Simulation summary

Compound & Case & Method & Remark & Result \\
\hline
amorphous InGaZnO₄ generated with a cooling rate of 3 K/ps & O atom (bonded to 2 In, 1 Ga and 1 Zn at 1.88 to 2.22 Å), non-defective cell, melt-quench realization 2 & HSE06 on r2SCAN geometries & such values missed their lab check; a learned potential made the glass & quadrupole coupling C_Q of ¹⁷O 2.99 MHz \\
clean molybdenum (110) surface & reaction Mo(NtBu)2(NMe2)2 → Mo(NtBu)2(NMe2)* + NMe2* (Mo(NtBu)2(NMe2)2 = bis(tert-butylimido)bis(dimethylamido)molybdenum) at a full inhibitor layer of butanethiol (bound by BuSH → C4H9S* + ½ H2; 5.9 per nm²), less one molecule per cell,, 1.54 nm² surface unit cell, gas-phase pressure of 10 Pa & transition-state theory on optB88-vdW//r2SCAN+rVV10 & not checked against measurements; a structure isn't fully relaxed; a surface atom is drawn up, over an unknown barrier; from a constrained structure, not a true saddle; its electronic state is in doubt; the final products' energy is unknown; with estimated vibrations & log10 of the net rate per site in s⁻¹, ignoring competing reactions (150 °C) -67.4; log10 of the net rate per site in s⁻¹, ignoring competing reactions (250 °C) -55.9; log10 of the net rate per site in s⁻¹, ignoring competing reactions (350 °C) -48.1 \\
amorphous In-Ga oxide (In:Ga = 3:1) & In atom (neighbours O at 2.17, 2.20, 2.23, 2.27, 2.30 and 2.39 Å; H at 1.97 Å; nearest metal In at 3.28 Å; 1.97 Å from the defect) at an O vacancy holding two H (charge 0; as two H on metals; the missing O was bonded to 3 In; nearest metals In at 1.9 Å, In at 2.1 Å, In at 2.1 Å, In at 3.7 Å and In at 3.7 Å) & HSE06 on r2SCAN geometries & such values missed their lab check, which had only other elements; a learned potential made the glass & quadrupole coupling C_Q of ¹¹⁵In 80 MHz; field-gradient asymmetry η 0.86 \\
B33 ZrAl & DFT-r2SCAN optimised structure, a_0 < c_0 < b_0 & r²SCAN & - & product ρλ of resistivity and mean free path (constant mean free path, along a) 7.30 ×10⁻¹⁶ Ω m²; product ρλ of resistivity and mean free path (constant mean free path, along b) 22.2 ×10⁻¹⁶ Ω m²; product ρλ of resistivity and mean free path (constant mean free path, along c) 20.9 ×10⁻¹⁶ Ω m²; product ρλ of resistivity and mean free path (constant mean free path, from the conductivity's mean over directions) 13.1 ×10⁻¹⁶ Ω m² \\
CH₃C(CH₃)C(CH₃)CH₃* → CH₃C(CH₂)C(CH₃)CH₃* + H* on Ru(0001) & - & harmonic transition-state theory on rev-vdW-DF2 & this method missed its lab check on barriers & log10 of the forward rate constant in s⁻¹ (200 °C) 11.0; log10 of the forward rate constant in s⁻¹ (300 °C) 11.3; log10 of the forward rate constant in s⁻¹ (400 °C) 11.4; log10 of the backward rate constant in s⁻¹ (300 °C, per site at unit coverages) 5.5; log10 of the reaction probability per collision from the gas (300 °C) 0.0 \\
amorphous HfOF₂ & reaction Hf(hfac)2* + F* + Hhfac(g) → Hf(hfac)3* + HF(g) at a top Hf atom (originally bonded to 6 F), surface unit cell of 1.39 nm² & r2SCAN+rVV10 & not checked against measurements; a state may be metastable; crowded by its periodic images; one site of one small amorphous model & reaction energy of the ligand's uptake -0.08 eV \\
interstitial hydrogen close to the interface of a-HfO₂ on 1L MoS₂ & 5.4 Å into the amorphous HfO2 from interface 2, bonded to 1 O at charge +1, bonded to 3 Hf at charge -1, Fermi level at the VBM of monolayer MoS2, against H2 molecules & HISS & one site in one model; not checked against measurements & formation energy (charge +1) -2.78 eV; formation energy (charge -1) 3.80 eV \\
Pca2_1 Hf₀.₅Zr₀.₅O₂:(La,Y) with 3.12% La and 3.12% Y on the cation sublattice and 1.56% charge-compensating V_O on the O sublattice & at zero stress, single quasirandom Hf₁₅Zr₁₅LaYO₆₃ supercell without domain walls, tensor axes: 1 long axis, 3 along P (P = 0 in fluorite) & r2SCAN+rVV10 & not checked against measurements & piezoelectric constant e33 -1.58 C/m²; piezoelectric constant e31 -1.42 C/m²; piezoelectric constant e32 -1.75 C/m²; piezoelectric constant e15 -0.21 C/m²; piezoelectric constant e24 0.63 C/m² \\